Calculated properties

Crystal	Space group	Functional	Remark	Relative energy (fluorite-type polymorph taken as zero) [meV per atom]
rutile hafnium oxide	P4₂/mnm, tetragonal	DFT-r2SCAN	doubtful: it includes the strain energy of another functional's geometry	-51.99
zirconia	P4₂/nmc, tetragonal	DFT-PBE	doubtful: it includes the strain energy of another functional's geometry	-31.99